formula; space group; system; method; defect formation enthalpy with the Fermi energy at midgap [eV]
orthorhombic Ba2TiS4; No. 62; phosphorus substitutional on sulfur (PS), Wyckoff 4c, x = 0.19, y = 0.25, z = 0.4, in the chemical potential limit that most favors the defect; r²SCAN+rVV10 with HSE06 band edges; 1.78